Computed values

| Crystal | Space group | System | Method | Remark | Result |
|---|---|---|---|---|---|
| Au$_2$Ba$_3$ | #148 | - | PBE+D3 | - | density of states within about 0.4 eV of the Fermi energy 0.793 states/eV per atom |
| Mo$_2$SeTe$_7$Ti$_2$ | #156 | -1.6% biaxial strain in the (0001) plane | optB86b-vdW | - | density of states within about 0.4 eV of the Fermi energy 0.542 states/eV per atom |
| Co$_3$Ni$_5$Sn$_4$Ti$_4$ | #215 | on the lattice of V4Co3Ni5Sn4 | DFT-PBE | doubtful: the average over energy may be far from the value at the Fermi level itself, and can even change the other way | density of states within about 0.4 eV of the Fermi energy 0.856 states/eV per atom |
| NbRu$_6$Ta$_5$ | #12 | - | rSCAN | - | density of states within about 0.4 eV of the Fermi energy 0.775 states/eV per atom |
| B$_7$N$_8$Sb | #8 | +1.5% uniaxial strain along [010], other dimensions held | PBE+D3(BJ) | doubtful: the k-mesh, or the interpolation on it, may be too coarse | density of states within about 0.4 eV of the Fermi energy 0.043 states/eV per atom; energy difference ΔE with respect to the unstrained lattice 2.639 meV atom⁻¹; uniaxial tensile stress (negative in compression) 4.229 GPa |
| Hf$_5$N$_6$Nb | #164 | +1% biaxial strain in the (0001) plane | DFT-PBEsol | - | density of states within about 0.4 eV of the Fermi energy 0.322 states/eV per atom |
| C$_4$TaTiV$_2$ | #13 | -1.5% biaxial strain in the (100) plane | DFT (r2SCAN) | - | density of states within about 0.4 eV of the Fermi energy 0.388 states/eV per atom; energy difference ΔE with respect to the unstrained lattice 9.203 meV atom⁻¹; mean in-plane stress (negative in compression) -10.31 GPa |
| NaPb$_5$ | #113 | on the lattice of NaSn5 | DFT (r2SCAN) | - | density of states within about 0.4 eV of the Fermi energy 0.450 states/eV per atom |
| In3Cu5O4 | Pm | at 8 GPa | DFT-PBEsol | - | density of states within about 0.4 eV of the Fermi energy 0.216 states/eV per atom |
| ordered NbS$_{1.25}$Se$_{0.75}$ | #156 | +3% biaxial strain in the (0001) plane, other dimensions held | rev-vdW-DF2 | doubtful | density of states within about 0.4 eV of the Fermi energy 0.722 states/eV per atom |
| Cr$_3$N$_8$Nb$_2$Ti$_3$ | #6 | +3.6% biaxial strain in the (010) plane | DFT (r2SCAN) | - | density of states within about 0.4 eV of the Fermi energy 0.321 states/eV per atom; spin polarisation in the vicinity of the Fermi level -21.42 %; maximum local spin moment 2.240 μB |
| Cs2LiTe3 | Cmcm | - | PW91 | doubtful | density of states within about 0.4 eV of the Fermi energy 0.434 states/eV per atom |